We ran QSGW with the vertex on RbLaSe$_2$ (space group No. 166) and found that its E$_g$ (QSGW with vertex corrections) is 3.76 eV and its minimum vertical gap E$_g$,dir at the vertex-corrected QSGW level is 4.16 eV.